{"formula": "Na2InBiBr6", "sg": "R3", "xc": "r²SCAN", "elastic stiffness c13 [GPa]": 13.67, "elastic stiffness c33 [GPa]": 22.53, "elastic stiffness c44 [GPa]": 7.19, "ν (Hill average)": 0.358, "polycrystalline longitudinal elastic wave velocity v_l [km s⁻¹]": 2.414, "transverse elastic wave velocity in the polycrystal [km s⁻¹]": 1.135}
{"formula": "Ru2Co2Ag", "sg": "I4mm", "xc": "r²SCAN", "remark": "doubtful; without LO-TO splitting", "maximum zone-center phonon frequency (no LO-TO splitting) [cm⁻¹]": 255}
{"formula": "PtCo2Pd", "sg": "P3m1", "case": "at the lattice parameters of FeCo2Pd", "xc": "HSEsol", "calculated electronic band gap [eV]": 0.00}
{"formula": "BaAg2C2O6", "sg": "P-3", "xc": "MGGAC", "remark": "doubtful", "directionally averaged hole effective mass (harmonic mean) [mₑ]": 3.117}
{"formula": "IrSnTe4", "sg": "P2/m", "xc": "HSE06+D3(BJ)", "remark": "without LO-TO splitting", "maximum zone-center phonon frequency (no LO-TO splitting) [cm⁻¹]": 199}
{"formula": "Zr2SC", "sg": "P63/mmc", "case": "on the lattice of Nb2SC", "xc": "r²SCAN", "average DOS within approximately ±0.2 eV of the Fermi level [states/eV per atom]": 0.180}
{"formula": "MgHg7S5Se3", "sg": "P3m1", "xc": "SevenNet-0 (machine-learned potential)", "mean atomic volume [Å^3/atom]": 28.0}
{"formula": "Sn3SeTe2", "sg": "C2/c", "case": "-2.4% biaxial strain in (001), no Poisson relaxation", "xc": "r²SCAN", "E_strained − E_unstrained [meV atom⁻¹]": 11.81, "⟨σ_∥⟩ (tension positive) [GPa]": -2.599}